Simulation summary

* amorphous InGaZnO4, O atom (bonded to 3 In and 1 Zn; 2.89 Å from the defect) at interstitial H (charge +1; as a hydroxyl; nearest metals Zn at 2.3 Å, In at 2.5 Å, In at 2.6 Å, Ga at 2.8 Å and Zn at 3.0 Å): DFT-r2SCAN (remark: such values missed their lab check; a learned potential made the glass) ¹⁷O quadrupolar coupling constant C_Q -1.75 MHz, quadrupolar asymmetry parameter η$_Q$ 0.45